First-principles data

[r2SCAN+rVV10] Ba2Ga2Se [R-3m, rhombohedral]: density = 5.23 g/cm³, energy above competing phases = 29 meV/atom, cohesive energy = 3.92 eV/atom, states at Fermi level = 0.31 per eV per atom
[DFT (PBE)] BaMo3Te3 [P63/m, hexagonal], compare: mixture: volume in PBE = 26.51 Å³ per atom, formation energy in PBE = -0.595 eV per atom
[BEEF-vdW] AgBa2PF2 [P63/mmc, hexagonal]: density = 5.15 g/cm³
[G0W0 from r2SCAN] Na2HgSe2 [Ibam]: least direct gap by G0W0 from r2SCAN = 2.06 eV, excess of the least direct gap over the band gap by G0W0 from r2SCAN = 0.00 eV
[vdW-DF3-opt2] CdZnBe2Te4 [I-4]: volume = 27 Å³ per atom
[isotropic Eliashberg theory in r2SCAN] Zr3HgAl [Cmmm, orthorhombic]: superconducting temperature by isotropic Eliashberg theory in r2SCAN = 1.0 K
[phonons alone in PBEsol, at 300 K] shandite-type Pd3Tl2S2: mean free path of electrons at 300 K = 5.3 nm
[PET-MAD, harmonic (on a structure that the potential relaxed and DFT didn't)] Rb4LiBiSe [R3m]: lowest optical phonon at Γ (negative if imaginary) by a learned potential = 26 cm⁻¹, highest phonon at Γ without the LO shift by a learned potential = 513 cm⁻¹, lowest phonon among the waves that double the cell (negative if imaginary) by a learned potential = 11 cm⁻¹, most imaginary phonon (negative, or 0 if there is none) by a learned potential = 0 cm⁻¹, top of the phonon spectrum by a learned potential = 516 cm⁻¹, mean phonon frequency by a learned potential = 97 cm⁻¹
[DFT (r2SCAN)] KCuS [Pnma, orthorhombic]: electronic permittivity by r2SCAN = 3.86
[DFT (r2SCAN)] LiLaCd2 [Fm-3m, cubic]: volume = 25 Å³ per atom
[DFT-LDA] LaBeSi [P-6m2, hexagonal]: density = 5.07 g/cm³, states at Fermi level = 1.08 per eV per atom
[DFT (r2SCAN)] CeIrN [P42/mmc, tetragonal] (remark: the magnetic order is undecided): largest atomic moment = 0.80 μB, magnetisation = 0.20 T, size of the spin polarisation at Fermi level = 63 %, lead of parallel spins over the best other order = 3.4 meV per magnetic atom
[DFT (r2SCAN)] TiPd2Pt [I4/mmm, tetragonal]: volume = 15 Å³ per atom
[DD-r2SCANH with spin-orbit coupling] langasite-type La3Ga5SnO14: calculated band gap = 6.4 eV [expt.: band gap 4.6 eV (langasite family)]
[a switching path (energies and Berry phases in r2SCAN+rVV10)] (AsI3)(PI3) [R3, rhombohedral]: ideal switching field = 15.2 MV/cm
[DFT (r2SCAN)] Ba2BiSbO6 [R-3, rhombohedral]: mean electron effective mass = 0.38 electron masses